Calculations on RbTlAu2I4(001) surface (I222) (4.3 Å thick) with HISS+SOC (remark: doubtful: the result may owe much to the strain of another method's geometry) yield an ionization potential of 6.6 eV.
With SOGGA, we obtain for the (110) surface of Na2LiCoH6 (Fm-3m) (9.9 Å film) an ionization potential of 4.3 eV.
With rev-vdW-DF2, we obtain for a free-standing 2D crystal of ZrTiS4 (P2/m) (1-layer-thick film) an ionization potential of 6.2 eV.
Calculations on SrAg2Te2(11-20) surface (P-3m1) (11.6 Å thick) with vdW-DF-C09 yield an ionization potential of 4.3 eV.
With r²SCAN, we obtain for Li2BrI(010) surface (Cm) (6.5 Å thick) an ionization potential of 6.7 eV.
With HSE, we obtain for the (10-10) surface of Ba2NF (R-3m) (3.4 Å film) an ionization potential of 1.7 eV.
With HSE, we obtain for the (100) surface of SrLaGaO4 (I4mm) (3.8 Å film) an ionization potential of 5.4 eV.
With HSE, we obtain for a free-standing 2D crystal of CoTeI (P21/m) (1-layer-thick film) an ionization potential of 5.4 eV.
With PBE0@PBE, we obtain for a neutral Sn-on-Se antisite (8-fold site) in a sheet of W2SnS4Se2 (27-atom cell) (remark: doubtful) an ionization potential of 5.8 eV.
With DFT-LDA, we obtain for K3BP2(110) surface (C2/c) (6.2 Å thick) an ionization potential of 3.1 eV.
Calculations on the (11-20) surface of SrRuOsO6 (P312) (5.3 Å film) with r²SCAN yield an ionization potential of 4.3 eV.
With optB86b-vdW, we obtain for AgInSe2(010) surface (Pna21) (12.8 Å thick) an ionization potential of 5.6 eV.
With HISS, we obtain for a free-standing 2D crystal of Pb2CdO2I2 (C2/m) (number of layers: 2) an ionization potential of 6.5 eV.
Calculations on a free-standing 2D crystal of C2N2H5Cl (Cmc21) (1-layer-thick film) with HISS (remark: doubtful) yield an ionization potential of 8.9 eV.
With r²SCAN, we obtain for SrPb4Se5(010) surface (Immm) (12.2 Å thick) an ionization potential of 4.5 eV.
With r²SCAN, we obtain for RuAsSe(100) surface (P21) (11.2 Å thick) an ionization potential of 5.2 eV.
With r²SCAN, we obtain for a sheet of TaGaOCl4 (C2) (1 layer) an ionization potential of 7.2 eV.
With HSE, we obtain for In3Al2N2P3(010) surface (Imm2) (7.7 Å thick) an ionization potential of 5.2 eV.
With WC, we obtain for the neutral Se vacancy (V_Se) in a sheet of In2SeS (32 atoms per supercell) (remark: doubtful) an ionization potential of 5.7 eV.
With HISS, we obtain for Cs2SnBr4I2(100) surface (I4/mmm) (7.9 Å thick) an ionization potential of 7.4 eV.
Calculations on the (110) surface of La2OSe2 (Cmc21) (16.1 Å film) with PBEsol+D3(BJ) yield an ionization potential of 4.7 eV.
With r²SCAN, we obtain for In5P2As3(100) surface (I-4m2) (4.2 Å thick) an ionization potential of 5.4 eV.
With HSE, we obtain for a free-standing 2D crystal of CoI3 (C2/m) (number of layers: 3) an ionization potential of 6.0 eV.
With HSE, we obtain for the (010) surface of Cd5S2Se2Te (Cm) (4.3 Å film) an ionization potential of 6.3 eV.
Calculations on a free-standing 2D crystal of AcFBrI (R3m) (1-layer-thick film) with optB86b-vdW (remark: doubtful) yield an ionization potential of 6.8 eV.
With r²SCAN, we obtain for Pb4SSe2Te(110) surface (P4/mmm) (6.2 Å thick) an ionization potential of 4.4 eV.
With r²SCAN, we obtain for GaI2(100) surface (C2) (8.2 Å thick) an ionization potential of 6.6 eV.
With HSE, we obtain for CaSnF6(001) surface (Fm-3m) (8.4 Å thick) an ionization potential of 11.2 eV.
Calculations on wurtzite InN(10-10) surface (12.3 Å thick) with DFT-LDA yield an ionization potential of 5.5 eV.
Calculations on a slab model of the (100) surface of AgBS2 (thickness ≈ 13 Å, indices referred to the ordered cell, Se substituted for the outermost S) with r²SCAN yield an ionization potential of 5.8 eV.
With GGA-PBEsol, we obtain for BeZn3S2Se2(11-20) surface (R3m) (3.8 Å thick) an ionization potential of 6.1 eV.
Calculations on a sheet of ZrSnSSe3 (Pm) (2 layers) with r²SCAN (remark: doubtful) yield an ionization potential of 6.3 eV.